When a sheet of rhombohedral cadmium chloride (CdCl2) in R-3m (3 layers) is calculated with LDA, the EA is 4.35 eV.

When a sheet of orthorhombic indium(I) iodide (InI) in Cmcm (3 layers) is calculated with LDA, the EA is 3.56 eV.

When a monoclinic ordered Ge0.25Si0.75(010) slab in P2_1/m (3.9 Å film, hydrogen-capped) is calculated with GGA-PBE, the EA is 2.75 eV.

We ran GGA-PBE on a monoclinic ordered In0.75Al0.25P(010) slab in Cm (10.3 Å film) and found that its EA is 4.15 eV.

When the (010) surface of M'-YTaO4 in P2/c (5.5 Å film) is calculated with GGA-PBE, the EA is 2.88 eV.

When the (100) surface of SnSi3 in C2/m (13.2 Å film, hydrogen-capped) is calculated with AM05, the EA is 3.66 eV.

When a rhombohedral ordered AlP0.5As0.25Sb0.25(11-20) slab in R3m (8.1 Å film) is calculated with revTPSS, the EA is 4.24 eV.

When a monoclinic ordered Sn0.5Ge0.5O2(001) slab in P2/c (10.1 Å film) is calculated with PBE+D3(BJ), the EA is 6.64 eV.